Task: estimate the DFT-HSE06 result for V_Si-O_C in zinc blende silicon carbide (3C polytype, charge -1, spin 1/2, about Cs symmetry, nucleus: Si with 4 C at 1.83 to 1.91 Å, 1.83 Å from the atom with the most spin, mean of 2 alike).
Answer: site spin magnetisation (Voronoi-cell integration) 0.010 electrons, s contribution to the site's PAW-sphere spin magnetisation -0.003 electrons, p contribution to the site's PAW-sphere spin magnetisation -0.007 electrons and atomic d spin population ρd (PAW sphere) 0.011 electrons

Task: estimate the DFT-PBEsol result for the band of the symmetric C-H stretch of CH2 bonded to C and N (one mode per cell) at the reacting site after the step O-H* + O-Hf(NEtMe)3* → (O)2Hf(NEtMe)2* + HNEtMe (earlier: Hf(NEtMe)4 binds at O-H and loses NEtMe as HNEtMe) on amorphous SiO2 with 4.1 OH per nm² (1.5 nm² cell) (remark: not checked against measurements; one small patch, and a learned potential made the glass; the product may have lower forms; rough, from few k-points).
Answer: in-plane IR intensity per cell (x + y) 25 km/mol

Task: estimate the CCSD(T)//ωB97X-D3(BJ) result for gaseous RhCl3 (name: rhodium trichloride) (remark: not checked against measurements; a ground state's spin is unsure).
Answer: vertical ionisation energy (VIE) 10.03 eV, IP_ad 10.01 eV and AEA 4.14 eV

Q: What does r2SCAN+rVV10 give for the band of the rock of NH2 bonded to N and Ru (mixed with the twist of NH2 bonded to N and Ru; one mode per cell) at the reacting site after the step N2H4 → NHNH2* + H* (N2H4 dissociates at a bond to H) on clean Ru(0001) surface (supercell cross-section 1.0 nm²) (remark: the product may have lower forms)?
A: The participation of the named motion in the band is 58 %.

Task: estimate the harmonic transition-state theory on RPBE//rev-vdW-DF2 result for the reaction NiCp(NO)* → Ni(Cp)* + NO* on Ni(111).
Answer: log10 of the forward rate coefficient in s⁻¹ at 200 °C 9.6, log10 of the forward rate coefficient in s⁻¹ at 300 °C 10.3, log10 of the forward rate coefficient in s⁻¹ at 400 °C 10.8, common logarithm of the rate constant of the back reaction in s⁻¹ per site, at 300 °C and unit coverages 5.0 and base-10 logarithm of the reactive sticking coefficient at 300 °C -2.4

Task: estimate the ωB97M-V//ωB97X-D3(BJ) result for the dissociation of AlCl⁻ into Al and Cl⁻ in the gas phase (remark: not checked against measurements; more diffuse functions might bind the anion more).
Answer: E_diss at 0 K 1.73 eV

Task: estimate the r2SCAN+rVV10 result for the etch step (*Ge)2(*GeH)GeH + HBr(g) → (*Ge)2(*GeH)GeBr + H2(g) (HBr replacing H) on Ge(100)-(2×1), with one H on each dimer atom (1.28 nm² cell).
Answer: d(Ge–Br) of the new bond in the product 2.35 angstrom

Q: What does RPBE give for a single Ru adatom on bare tetragonal W2N(001), of the β-Mo2N type (remark: the same calculation in r2SCAN+rVV10 missed its lab check on metal adatoms; the adatom is metastable, as it's lower once it enters or rearranges the surface; the surface is metastable, as it has a lower form)?
A: The adatom adsorption energy, E_ads = E(slab+atom) − E(slab) − E(atom) is -5.115 eV.

Task: estimate the r2SCAN+rVV10 result for the reaction HfCp(OMe)3 → HfC8H12O3* + H* + H* (in which further bonds part too; HfCp(OMe)3 = (cyclopentadienyl)trimethoxohafnium) on bare W(110) (1.13 nm² cell) (remark: not checked against measurements; other bonds change too).
Answer: energy change of reaction from isolated reactants to adsorbed products -6.22 eV

Task: estimate the DFT-r2SCAN result for an O atom (bonded to 1 Ga and 2 Zn; 3.86 Å from the defect) at interstitial H (charge +1; as a hydroxyl; nearest metals Zn at 2.3 Å, Ga at 2.5 Å, In at 2.7 Å, Zn at 2.8 Å and Ga at 3.0 Å) in amorphous In-Ga-Zn-O (In:Ga:Zn = 1:2:1) (remark: not checked against measurements; a learned potential made the glass; includes a lasting rearrangement of the glass; without the cell's charged background, about 0.2 eV higher per unit of positive charge; with the core hole its sign may differ).
Answer: ΔEB(O 1s, initial state) with respect to the pristine-film O average -0.19 eV and initial-state O 1s core-level binding energy shift relative to the same atom in the defect-free structure -0.07 eV

Task: estimate the LC-ωPBE-D3(BJ)/SMD//B3LYP-D4 with no outer waters result for the aqueous conversion of [Hf(CO3)(OH)2(H2O)3] (pentagonal bipyramidal, singlet, ligand bound by 2 O) to [Hf(HCO3)(OH)3(H2O)2] (octahedral, singlet, ligand bound by 1 O, protonated at O) (balanced by liquid water; ligand, in any protonation state: carbonate) (remark: not checked against measurements).
Answer: standard Gibbs energy change (ΔG°, 25 °C) -3.9 kJ mol⁻¹

Q: What does rev-vdW-DF2 give for one Hf atom replacing one Si atom 2.5 Å under the Si-terminated (112) face of WSi2 in its tetragonal form?
A: The height h of Hf above the top atoms of the bare surface is -2.43 angstrom, the Hf offset from the lattice site is 0.15 angstrom, the Hf–Si NN distance is 2.65 angstrom, the Hf–W NN distance is 2.70 angstrom, the Bader charge on Hf is 1.22 e and the maximum host-atom displacement Δr_max is 0.57 angstrom.

Task: estimate the DFT-r2SCAN result for the Fe_Ga defect in ordered Ga0.125Al0.875N in Cm, no. 8 (chemically ordered alloy).
Answer: number of unpaired spins in charge state +2 3, number of unpaired spins in charge state +1 4, number of unpaired spins in charge state 0 5, number of unpaired spins in charge state -1 4, Fe local moment for q = +2 (PAW sphere) 2.66 μ_B and Fe local moment for q = +1 (PAW sphere) 3.35 μ_B

Task: estimate the r2SCAN on HSE06 geometries result for V_Si-Te_Si in silicon-I (charge -1, spin 1/2, about Cs symmetry, nucleus: Si with 4 Si at 2.36 Å, 4.01 Å from the atom with the most spin, mean of 2 alike).
Answer: site spin magnetisation (Voronoi-cell integration) 0.018 electrons

Task: estimate the B2GP-PLYP-D3(BJ)//ωB97X-D3(BJ) result for gaseous AlH2(OEt) (name: ethoxodihydridoaluminium) (remark: not checked against measurements).
Answer: vertical ionisation energy (VIE) 10.62 eV, IP_ad 9.71 eV, AEA 0.05 eV and vertical photodetachment energy of the anion 0.85 eV

Task: estimate the harmonic transition-state theory on RPBE//rev-vdW-DF2 result for the conversion of adsorbed C2H5 and adsorbed oxygen into adsorbed C2H4 and adsorbed OH on Mo(111).
Answer: 200 °C forward rate constant per site at unit coverages, log10(k/s⁻¹) 5.1, 300 °C forward rate constant per site at unit coverages, log10(k/s⁻¹) 6.4, 400 °C forward rate constant per site at unit coverages, log10(k/s⁻¹) 7.4 and common logarithm of the rate constant of the back reaction in s⁻¹ per site, at 300 °C and unit coverages 7.4